Computed values

rev-vdW-DF2//r2SCAN+rVV10 run on AlCl3 adsorbate on non-crystalline SiO2 with an areal density of 4.1 Si-CH3 groups per nm², intact molecule, surface coverage 0.69 nm^-2 (remark: not checked against measurements; one small patch, and a learned potential made the glass) finished: adsorption energy with respect to 1/2 Al2Cl6(g) = -0.55 eV
r2SCAN with semicore states run on low-density a-InGaZnO4 (ρ = 4.75 g/cm³), O atom (bonded to 2 In and 1 Ga at 1.86 to 2.14 Å), pristine, quenched model 1 (remark: such values missed their lab check; a learned potential made the glass) finished: ¹⁷O C_Q = 5.04 MHz
r2SCAN+rVV10 run on one Ru atom on free-standing monolayer 1H-MoS2 with O in place of both S atoms of one column, where it lands, in a periodic sheet of 81 atoms finished: highest occupied level relative to vacuum on the atom side = -5.15 eV, E_LUMO vs. vacuum level on the side with the atom = -4.43 eV
ωB97M-V//ωB97X-D3(BJ) run on polar dissociation of an isolated CHFBr molecule to CFBr⁺ and H⁻ by electron impact (remark: not checked against measurements) finished: 0 K thermochemical limit for the reaction = 12.28 eV
HISS + transition-state theory with a kT/h prefactor run on O vacancy near the amorphous Al2O3/β-Ga2O3(-201) interface, 1.1 Å into the amorphous Al2O3 from interface 1, total charge 0, reaction: the O vacancy + H2 → 2 H on its cations (remark: one path at one site in one model; not checked against measurements) finished: base-10 logarithm of the zero-point-corrected forward rate in s⁻¹ at 125 °C = 8.2, base-10 logarithm of the zero-point-corrected forward rate in s⁻¹ at 400 °C = 10.4, log10 k_−1 (k_−1 in s⁻¹, reverse step, ZPE-corrected) at 125 °C = -22.2, log10 k_−1 (k_−1 in s⁻¹, reverse step, ZPE-corrected) at 400 °C = -7.6
PBE0-D3(BJ) run on gas-phase reaction Hf(NiPr2)4 → HfH(NiPr2)3 + iPrN=CMe2 (remark: not checked against measurements) finished: reaction enthalpy at 298 K = 134.8 kJ/mol, ΔrS(298 K, 1 bar) = 237 J/(mol K)
r2SCAN+rVV10 run on H-Si(100) surface (2×1, 1 H on each dimer atom), etch step (*O)(*Si)(*SiH)SiH + H(g) → (*O)(*SiH)SiH2 + *Si• (H• breaking the Si-Si back bond; O inserted in one of its back bonds), 1.18 nm² supercell finished: dipole moment change Δμz per cell (z pointing out of the surface, after minus before the step, any volatile product removed) = 0.04 e Å
a collision-limit estimate on PBE0-D3(BJ) run on gas-phase reaction Sb(NH2)3 → Sb(NH2)2 + NH2 (remark: not checked against measurements) finished: log10(k∞,max/s⁻¹) at 200 °C = -12.3, log10(k∞,max/s⁻¹) at 300 °C = -6.9, log10(k∞,max/s⁻¹) at 400 °C = -3.2
RPBE//rev-vdW-DF2 run on reaction MoCpN(CO)2* → MoCpN(CO)* + CO* on Mo(110) (remark: this method puts whole depositions too far uphill) finished: reaction energy E_rxn, non-interacting separate adsorbates = 0.33 eV
DD-r2SCAN run on magnesium oxide (MgO) in No. 225, substitutional nitrogen impurity at the oxygen site (N_O), charge-state-specific ground-state geometry (remark: not checked against measurements) finished: principal value of the isotropic elastic dipole tensor, P, for q = -1 and EF = E_VBM (positive = expansive) = 5.6 eV
r2SCAN+rVV10 run on H-capped germanium (100)-(2×1) surface, one H on each atom of the dimers, reaction Ge-H* + BCl3 → Ge-Cl* + BHCl2, 1.28 nm² surface unit cell (remark: this method missed its lab check on barriers) finished: transition-state energy relative to the adsorbed state = 0.46 eV, transition-state energy relative to the separated reactants = 0.17 eV
PBE0-D3(BJ) run on the gas-phase reaction Ge(CF3)Cl3 → GeCl3 + CF3 finished: bond dissociation enthalpy at 298 K = 264.4 kJ/mol, ΔrS(298 K, 1 bar) = 187 J/(mol K)
transition-state theory on optB88-vdW//r2SCAN+rVV10 run on clean ruthenium (0001) surface, (diisopropylamino)silane adsorbed, 1.01 nm² surface unit cell (remark: not checked against measurements; a lower, reacted state exists) finished: Arrhenius activation energy of molecular desorption at 250 °C = 0.94 eV, log10 of the first-order rate constant for molecular desorption in s⁻¹ at 150 °C = 6.8, log10 of the first-order rate constant for molecular desorption in s⁻¹ at 250 °C = 9.0, log10 of the first-order rate constant for molecular desorption in s⁻¹ at 350 °C = 10.4, log10 of the first-order rate constant for molecular desorption in s⁻¹ at 450 °C = 11.4
rev-vdW-DF2 run on subsurface interstitial H under the Al/Ir-terminated IrAl(110) surface, the most weakly bound atom of an adsorbed layer of 9.8 H atoms/nm² (5 per cell), with the others left on the surface, most stable site up to 2.15 Å deep finished: maximum displacement d_max of any host atom in response to all H in the supercell = 0.25 Å, host-lattice strain energy per cell due to all H atoms = 0.44 eV
HSE06 ΔSCF on r2SCAN+rVV10 geometries run on hydroxylated anatase TiO2(001) at a terminal OH coverage of 4.7 nm⁻², C atom (in C2F3O2; bonded to 2 O and C) of the adsorbed product of the step OH* + CF3COOH → O2CCF3* + H2O, surface coverage 0.78 nm⁻² (remark: not checked against measurements; the real surface's full reconstruction is left out; the product may have lower forms; less sure, as electrons probably drifted into a level that the hole pulls down) finished: C 1s binding energy minus that of C bonded to 2 O and C in gaseous CF3COOH = -1.76 eV
B2GP-PLYP-D3(BJ)//ωB97X-D3(BJ) run on gas-phase dissociative electron attachment e⁻ + MoCl3(OiPr) → MoCl2(OiPr)⁻ + Cl (remark: not checked against measurements) finished: 0 K thermochemical limit for the reaction = 1.90 eV
PBEsol on HSE06 geometries run on diamond (carbon), vacancy next to a vacancy (v_C–v_C), charge +1, spin 1/2, about Cs symmetry, nucleus: C with 4 C at 1.54 to 1.57 Å, 2.44 Å from the atom with the most spin, mean of 2 alike (remark: may be spin-contaminated) finished: isotropic HFCC for ¹³C = 12.0 MHz, axial component b of the carbon-13 hyperfine tensor (A∥ = a + 2b) = 1.69 MHz, local spin population from Voronoi analysis = 0.013 electrons
PBE0-D3(BJ)/SMD//B3LYP-D4 run on Si–O bond cleavage in Si(OSiH3)(OH)2-OSiH3 (a cluster model of SiO2) by H2SO4 in aqueous solution, reactants plus 3 explicit H2O, preformed etchant complex conc. 1 M, associative mechanism (remark: this method missed its lab check) finished: largest free energy barrier at 25 °C measured from the reactants or any preceding minimum = 72.8 kJ/mol, per-bond log10 TST rate (rate in s⁻¹) for 1 M preassociated etchant at T = 25 °C = 0.0
harmonic transition-state theory on RPBE//rev-vdW-DF2 run on Co(CO)3(NO)(ads) → Co(CO)3(ads) + NO(ads) on CoSi2(111) (Si termination, O precoverage 2.7 nm⁻²), 1.12 nm² surface supercell (remark: the surface itself rearranges; DFT didn't follow the whole path; the reactant is unbound in this method, so this means little) finished: log10 of the forward rate coefficient in s⁻¹ at 200 °C = 1.2, log10 of the forward rate coefficient in s⁻¹ at 300 °C = 3.1, log10 of the forward rate coefficient in s⁻¹ at 400 °C = 4.4
r2SCAN on r2SCAN+rVV10 geometries run on bare TiN(100), C atom (in C3H5O2; bonded to 3 H and C) of reacted EtCOOH (split into C3H5O2 (on Ti) and H (on Ti)), coverage 0.86 per nm² (remark: other products may be lower; the hole is probably overscreened in this small cell; a charge-transfer final state, so the main line may lie higher) finished: Q_Bader of C (final state, incl. core-hole charge) = -1.19 e, ΔN_Bader of the adsorbate (core-hole state minus ground state, overestimates charge transfer) = 0.58
r2SCAN+rVV10 run on hydrogenated amorphous silicon carbide (SiC:H) with 42% H (modelled as Si40C44H60), one He atom, at one cell's bottleneck, centred 1.83 Å from the nearest atom of the undisturbed glass, closest contact He to H 1.92 Å (remark: not checked against measurements; the glass is a bond-switching model) finished: bottleneck energy of the easiest permeation path through the glass, relative to the permeant in vacuum = 0.33 eV, diffusion energy barrier ΔE_diff (top of the easiest pathway through the glass, with the lowest-energy site as zero) = 0.34 eV, permeation-barrier zero-point correction ΔE_ZPE = 0.04 eV
PBE0-D3(BJ)/SMD//B3LYP-D4 run on breaking of the silicon-silicon bond in SiH(SiH3)2-SiH3 (a molecular model of silicon) by NH3 under aqueous conditions, 3 additional explicit water molecules, 1 M etchant, direct pathway without adduct formation (remark: this method missed its lab check) finished: largest free energy barrier at 25 °C measured from the reactants or any preceding minimum = 147.6 kJ/mol, log10 k (Eyring, per bond, k in s⁻¹, 25 °C, 1 M etchant) = -13.1
r2SCAN run on wurtzite GaN doped with 4.17% Sc on the cation sites, stress-free, Ga46Sc2N48 SQS supercell, one configuration (remark: not checked against measurements) finished: ε11^S (static, ⊥ c) = 9.76, static dielectric constant along c at fixed strain = 10.88
HSE06 on r2SCAN geometries run on amorphous indium gallium oxide with an atomic In:Ga ratio of 1:5, Ga atom (bonded to 4 O; 2.25 Å from the defect) at interstitial H (charge -1; as H on metal; nearest metals Ga at 1.7 Å, Ga at 1.8 Å, Ga at 2.3 Å, Ga at 2.8 Å and In at 3.3 Å) (remark: such values missed their lab check; a learned potential made the glass; usually not the lowest form at this charge; the sign means little, as η is near 1) finished: ⁷¹Ga quadrupole coupling C_Q (eQV_zz/h) = 16.2 MHz